Computed values

r²SCAN gives TiV7C8 (#225) a bulk modulus B0 of 315 GPa. r²SCAN+rVV10 predicts that NaZnN (I4/mmm) has a calculated density of 3.38 g/cm^3, an energy relative to competing phases of 22 meV atom⁻¹ and a cohesive energy of 2.67 eV per atom. r²SCAN+rVV10 predicts that BaAl2ON2 (#29) has a net magnetization of 0.0 μB/atom. HSE06 predicts that RaMo6O12 (#1) has a volume of 12 Å³/atom. band alignment (HSE06, as a correction to r²SCAN+rVV10) gives the (10-10) surface of Rb3Rh2I9 (P63/mmc) (against: TiO2) (remark: about 0.3 eV more on a face of like energy) a VBO relative to rutile TiO2 (HSE06, positive for a VBM below that of the rutile) of -2.61 eV and a limiting carrier injection barrier from rutile TiO2 (HSE06) of -2.61 eV. r²SCAN gives AlCr2O5 (Cmcm) a maximum on-site magnetic moment of 2.05 Bohr magnetons, a volume magnetization μ0M of 0.71 T, a modulus of the electron spin polarization P(EF) of 100 % and an energy change from FM to the most stable non-FM ordering of 7 meV per magnetic atom. r²SCAN+U+rVV10 predicts that the (001) surface of CuSeO4 (P-1) has a surface energy of 0.2 J/m^2. r²SCAN gives a neutral S vacancy in Ca10As2S7 (Cmc21) (S-rich) a formation enthalpy of 5.3 eV. r²SCAN+U predicts that WSi2O6 (C2/c) has a first-step weight loss due to O2 release of 9.5 %. r²SCANh gives Pb8Ti15TcO39N (Pm) a ΔHf of -2.7 eV per atom. r²SCAN gives Hf2ZrTi2Os5Ir5Al5 (#5) a calculated density of 14.44 g/cm^3, an energy relative to competing phases of 16 meV atom⁻¹ and a cohesive energy of 7.00 eV per atom. RPBE predicts that ThPd5Cd2 (100) (#123) has a surface energy of 1.0 J/m^2. r²SCAN+U gives Mg3MnO4 (#65) a ΔHf of -2.8 eV per atom. r²SCAN gives MoCo2Zn (#225) a calculated density of 9.40 g/cm^3, an energy relative to competing phases of 68 meV atom⁻¹, a cohesive energy of 4.08 eV per atom and a total density of states (TDOS) at EF of 0.26 per eV per atom. r²SCAN+rVV10 gives Rb2CuVTe4 (011) (#70) a surface energy of 0.2 J/m^2. r²SCAN+rVV10 predicts that Sc2OsSi (#216) has a net magnetization of 0.0 μB/atom.